Calculated properties

PtPd6Au2 (C2/m, monoclinic) by MACE-MPA-0 (machine-learned potential) -> lowest optical phonon at the zone centre (negative if imaginary) 63.02 cm⁻¹